Computed values

With DFT (PBEsol), we obtain for BaSr2Sb2 [P-3m1] a formation energy from the elements of -1.03 eV per atom.

Calculations on LiGaSn2O6 [R3, No. 146] with RPA@r²SCAN yield a formation energy from the elements of -2.02 eV per atom.